Formula & Symmetry & System & Method & Remark & E_surf [J m⁻²] & experimental value \\
\hline
Ni-Cu-Al compound Ni₃Cu₂Al₅ & Cmmm & (100) face, 8.1 Å film & PET-OMat-S (machine-learned potential) & - & 1.29 & - \\
Mn-Pd-Ni-Ga compound MnPdNiGa & I4̄m2 & (100) face, 3.8 Å film & r2SCAN+rVV10 & - & 1.79 & - \\
Hf-Fe-Zn compound Hf₅Fe₄Zn & P4/mmm & (110) face, 8.8 Å film & HSE & doubtful: it includes the strain energy of another functional's geometry & 2.58 & - \\
PdAuAg4 & C2/m & (010) surface, 4.1 Å film & GGA-PBEsol & - & 1.28 & - \\
Pd-Ni-Cu compound PdNi₄Cu₄ & I4/mmm & (001) face, 3.5 Å film & r²SCAN & - & 1.97 & - \\
SrLa2S2F4 & I4/mmm & (100) surface, 6.0 Å film & r²SCAN & - & 0.97 & - \\
hafnium ruthenium silicide Hf₂RuSi₂ & C2/m & (010) face, 8.0 Å film & HSE & doubtful: it includes the strain energy of another functional's geometry & 2.69 & - \\
KLi2AcBi2 & P-3m1 & (11-20) surface, 4.9 Å film & r²SCAN & - & 0.50 & - \\
Fe-Pt-Pd compound Fe₃Pt₂Pd & P2/m & (001) face, 19.6 Å film & PET-OMat-S (machine-learned potential) & - & 1.75 & - \\
Ir8Rh2Co & C2/m & (001) surface, 5.8 Å film & r²SCAN & - & 3.07 & - \\
Zr-Ni-Cu-Al compound Zr₃NiCu₂Al₃ & P6̄2m & (101̄0) face, 16.9 Å film & r²SCAN & - & 2.14 & - \\
Ba-Pt-Pd compound Ba₂PtPd & P2₁/m & (010) face, 9.2 Å film & LDA & doubtful: it includes the strain energy of another functional's geometry & 0.77 & - \\
IrCo2Pt & R-3m & (11-20) surface, 7.9 Å film & r²SCAN & - & 2.28 & - \\
gallium aluminum arsenide Ga₂AlAs₃ & Cc & (010) face, 6.9 Å film & MACE-MPA-0 (machine-learned potential) & - & 0.55 & - \\
(110) VZr₄CN₄ surface & I4mm & 6.8 Å film & r²SCAN & - & 1.52 & - \\
TiFe2Al & Fm-3m & (110) surface, 8.1 Å film & EAM (force field) & - & 1.50 & - \\
Ti6Al2C & Fm-3m & (111) surface, 18.9 Å film & SevenNet-0 (machine-learned potential) & - & 1.61 & - \\
CaLaRh4In2 & P-6m2 & (11-20) surface, 11.3 Å film & r²SCAN & - & 1.10 & - \\
nickel arsenide Ni₅As & C2/m & (110) face, 12.2 Å film & HSE & doubtful: it includes the strain energy of another functional's geometry & 1.70 & - \\
Pt-Pd compound PtPd₃ & P6̄m2 & (112̄0) face, 6.8 Å film & EAM (force field) & - & 2.00 & - \\
platinum oxide Pt₃O₄ & Pm3̄n & (111) face, 6.4 Å film & SOGGA & - & 1.68 & - \\
(100) ordered MgSe₀.₈Te₀.₂ surface & I4̄m2 & 4.3 Å film & HSE12s & doubtful: it includes the strain energy of another functional's geometry & 0.39 & - \\
(112̄0) hcp Sn surface & P6₃/mmc & 11.8 Å film & vdW-DF2 & doubtful: it includes the strain energy of another functional's geometry & 0.28 & Sn (I41/amd): mean surface energy 0.685 J/m² (in Sn vapour, wire stretching) \\
(112̄0) ordered Mg₀.₄Zn₀.₆S₀.₆Te₀.₄ surface & R3m & 8.2 Å film & r2SCAN+SOC & doubtful: it includes the strain energy of another functional's geometry & 0.37 & - \\
(112̄0) ordered Mg₀.₅Cd₀.₅S surface & R3m & 4.1 Å film & r2SCAN+D3(BJ)-ATM & - & 0.57 & - \\
Ca-In-Sn compound Ca₃In₃Sn₂ & Cmcm & (110) face, 8.7 Å film & HISS & doubtful: it includes the strain energy of another functional's geometry & 0.74 & - \\
(100) KIO₂F₂ surface & Pca2₁ & 8.3 Å film & GGA-PBEsol & - & 0.22 & - \\
gold cobalt sulfide AuCoS₂ & P2/c & (010) face, 16.6 Å film & LDA & doubtful: it includes the strain energy of another functional's geometry & 0.96 & - \\
AuTlS2 & P4/mbm & (100) surface, 3.7 Å film & MACE-MPA-0 (machine-learned potential) & - & 0.16 & - \\
Au-Ag-Zn compound Au₂Ag₃Zn₆ & C2/m & (100) face, 6.2 Å film & SevenNet-l3i5 (machine-learned potential) & - & 0.61 & - \\
(101) tetragonal scheelite VBiO₄ surface & - & 14.0 Å film & PET-OMAD-S (machine-learned potential) & - & 0.46 & - \\
La-Ir-Pd-Sn compound La₃IrPd₂Sn₃ & P6̄2m & (101̄0) face, 6.5 Å film & BEEF-vdW & doubtful: it includes the strain energy of another functional's geometry & 1.05 & - \\